Calculated properties

Crystal, Symmetry, Theory, Result, lab value
Rb3KF6, C2/m, HSE06, calculated E_g^dir 2.96 eV, -
RbAu2PS4, "I222, #23", HSE06, calculated E_g^dir 2.46 eV; calculated band gap with SOC 2.24 eV; calculated spin-orbit-corrected direct band-gap energy 2.32 eV, -
RaGaAlO4, "P321, #150", HSE06, calculated E_g^dir 5.00 eV; calculated band gap with SOC 4.90 eV; calculated spin-orbit-corrected direct band-gap energy 4.97 eV, -
C6H10F6N2Si, "P2/c, #13", HSE06, calculated E_g^dir 5.47 eV; calculated band gap with SOC 5.45 eV, -
Mg2MnSc3S8, "C2/m, #12", HSE06, calculated E_g^dir 1.05 eV, -
BaCeCl6, "C2/m, #12", r2SCAN+rVV10, calculated E_g^dir 1.65 eV, -
Cs2Cu2F7, "C2/m, #12", HSE06, calculated E_g^dir 1.13 eV, -
ScAmSe3, "Cmcm, #63", HSE06, calculated E_g^dir 0.26 eV, -
Li4FeRuO6, "C2, #5", HSE06, calculated E_g^dir 2.52 eV, -
K2ZnNp3O12, "C2/m, #12", HSE06, calculated E_g^dir 2.89 eV, -
Rh2S3, "R-3, #148", HSE06, calculated E_g^dir 0.95 eV; calculated band gap with SOC 0.73 eV; calculated spin-orbit-corrected direct band-gap energy 0.92 eV, "Rh2S3 (orthorhombic, Pbcn): band gap = 0.8 eV (thermal gap)"
HgIn2ZrBr6, "R3, #146", HSE06, calculated E_g^dir 2.56 eV; calculated band gap with SOC 2.44 eV; calculated spin-orbit-corrected direct band-gap energy 2.50 eV, -
RbMnAs2O7, "P-1, #2", HSE06, calculated E_g^dir 3.29 eV, -
C4H4N6O4, "P21/c, #14", r2SCAN+rVV10, calculated E_g^dir 1.93 eV, -
YNp2O6, "P-3m1, #164", HSE06, calculated E_g^dir 0.72 eV, -
KCuCo3O8, C2/m, HSE06, calculated E_g^dir 2.33 eV, -